First-principles data

Compound	Space group	Case	Theory	Remark	Result
Mg5ZnGa6	#71	Al atom occupying a Mg lattice site (site 1 of 3), substitution level 1/15	hybrid DFT (HSE06)	-	DOS within ~0.4 eV of E_F 0.312 states/eV per atom
TiSn2TaS8	#10	-	rev-vdW-DF2	-	DOS within ~0.4 eV of E_F 0.258 states/eV per atom
Sc2Zn3Si	#69	-	vdW-DF-C09	-	DOS within ~0.4 eV of E_F 0.542 states/eV per atom
Ti4Mo3Al9	#123	neutral vacancy on the Mo sublattice (site 2 of 2), simulation box of 32 atoms	DFT-PBEsol	-	DOS within ~0.4 eV of E_F 0.665 states/eV per atom
NbPd5Al	P4/mmm	-	DFT (r2SCAN)	-	DOS within ~0.4 eV of E_F 0.448 states/eV per atom
delafossite PdCoO2	R-3m	-	r2SCAN+rVV10	-	DOS within ~0.4 eV of E_F 0.174 states/eV per atom
Sr3Zn3Si2Ge	#155	-	PBEsol+D3(BJ)	-	DOS within ~0.4 eV of E_F 0.373 states/eV per atom
Ca3CoRhO6	#167	-	r2SCAN+rVV10	doubtful: the run may have ended in a false, metastable or unconverged electronic or spin state	DOS within ~0.4 eV of E_F 0.401 states/eV per atom; spin polarisation in the vicinity of the Fermi level -80.00 %
FeRh6Pt	#123	-	rev-vdW-DF2+SOC	-	DOS within ~0.4 eV of E_F 1.291 states/eV per atom; maximum site-projected spin moment 2.684 Bohr magnetons; largest absolute orbital contribution to an atom's magnetic moment 0.034 Bohr magnetons
ordered In3Se1.5S2.5	#160	N atom occupying a S lattice site (site 1 of 3), substitution level 1/10	r2SCAN+D4+SOC	-	DOS within ~0.4 eV of E_F 0.144 states/eV per atom
Ge4Si5C3	#156	-	HSE12s	-	DOS within ~0.4 eV of E_F 0.118 states/eV per atom
Cu3In	#194	-	SG4	-	DOS within ~0.4 eV of E_F 0.318 states/eV per atom